Simulation summary

LaRu4P12 in Im-3 by PBE → density of states within about 0.4 eV of the Fermi level 0.181 states/eV per atom
CSn9 in I-4 by PBEsol → density of states within about 0.2 eV of the Fermi level 0.040 states/eV per atom
C40 TaSi<sub>2</sub> in P6<sub>4</sub>22, -2.25% equibiaxial strain in (11-20) by MACE-MPA-0 (machine-learned potential) → energy relative to the unstrained cell 28.84 meV/atom, mean in-plane stress, positive in tension -14.84 GPa
GeSi<sub>7</sub> in Pm, under uniaxial strain of +2.4% in the [001] direction, other dimensions fixed by PET-MAD-S 1.6 (machine-learned potential) → energy relative to the unstrained cell 5.879 meV/atom, uniaxial stress, positive in tension 3.749 GPa